Simulation summary

RPBE//rev-vdW-DF2 run on adlayer of EtCp on Al/Co-terminated CoAl(110), 0.91 nm² cell (remark: not checked against measurements; lies above a mixture of thinner and denser layers in rev-vdW-DF2) finished: integral formation energy per adsorbate at 3.3 nm⁻², CH4(g)/H2(g) references = 8.68 eV
RPBE//rev-vdW-DF2 run on an adlayer of atomic Mo on Si-terminated hexagonal MoSi2(10-11), 1.07 nm² cell (remark: not checked against measurements; lies above a mixture of thinner and denser layers in rev-vdW-DF2) finished: adlayer formation energy per adsorbate at 16.9/nm², with bulk Mo as the reference state = 0.60 eV, adlayer formation energy per adsorbate at 17.8/nm², with bulk Mo as the reference state = 0.60 eV